[r²SCAN+rVV10] EtCOOH adsorbed on bare Cu2O(111), intact molecule, surface coverage 0.81 nm^-2: length of the shortest adsorbate-to-surface O-Cu bond = 1.85 Å, shortest H···O hydrogen-bond distance in O-H···O, adsorbate as donor = 1.47 Å, largest-magnitude change in O-H bond length on adsorption (signed) = 0.076 Å, largest-magnitude change in C-O bond length on adsorption (signed) = -0.062 Å